Computed values

[PET-OMat-S (machine-learned potential)] Cs5HBr4 (No. 139) (remark: without LO-TO splitting): highest-frequency Γ mode without LO–TO splitting = 468 cm^-1
[PET-MAD-S 1.6 (machine-learned potential)] InGa3AlP5 (No. 44) (remark: without LO-TO splitting): highest-frequency Γ mode without LO–TO splitting = 450 cm^-1
[PET-MAD-S 1.6 (machine-learned potential)] Zn2WO4 (No. 15) (remark: without LO-TO splitting): highest-frequency Γ mode without LO–TO splitting = 839 cm^-1
[GGA-PBEsol] CoPTe (No. 29) (remark: without LO-TO splitting): highest-frequency Γ mode without LO–TO splitting = 376 cm^-1